HSE03 run on Hf2RhAl3 [#166], substitutional Ge on the Al site, Ge doping level: 16.7% finished: density of states within about 0.4 eV of the Fermi energy = 0.561 states/eV per atom
HISS run on YCo2Ge2 [#67], substitutional Pd on the Co site (5-fold site), 1 in every 12 substituted finished: density of states within about 0.4 eV of the Fermi energy = 0.389 states/eV per atom
optB88-vdW run on La5Ir2Sn [#69], neutral interstitial Sn, 32-atom supercell finished: density of states within about 0.4 eV of the Fermi energy = 0.898 states/eV per atom
DFT-PBEsol run on HfMoNb [#129] finished: density of states within about 0.4 eV of the Fermi energy = 1.184 states/eV per atom
BEEF-vdW run on CoAg [#166] finished: density of states within about 0.4 eV of the Fermi energy = 1.020 states/eV per atom, spin polarization near the Fermi level = -73.36 %, maximum site-projected spin moment = 1.743 Bohr magnetons
mBEEF run on Ba2Nb5O9 [#123], substitutional Se on the O site (site 1 of 4), 1 in every 18 substituted finished: density of states within about 0.4 eV of the Fermi energy = 0.243 states/eV per atom
DFT-r2SCAN run on LaPt4Zn6 [#187], substitutional Ag on the Zn site (11-fold site), 1 in every 18 substituted finished: density of states within about 0.4 eV of the Fermi energy = 0.350 states/eV per atom
DFT-r2SCAN run on CrAu5 [#65] finished: density of states within about 0.4 eV of the Fermi energy = 0.331 states/eV per atom, maximum site-projected spin moment = 3.943 Bohr magnetons
DFT-HSE06 run on Ti4O5 [#87], substitutional Ta on the Ti site, Ta doping level: 6.25% finished: density of states within about 0.4 eV of the Fermi energy = 0.234 states/eV per atom
DFT-r2SCAN run on NbMo4Pt2Cu [#115] finished: density of states within about 0.4 eV of the Fermi energy = 0.724 states/eV per atom
DFT-PBEsol run on La5Sn3Br [#193] finished: density of states within about 0.4 eV of the Fermi energy = 0.865 states/eV per atom
DFT-r2SCAN run on CrRh2Se4 [#2] finished: density of states within about 0.4 eV of the Fermi energy = 0.343 states/eV per atom, maximum site-projected spin moment = 3.342 Bohr magnetons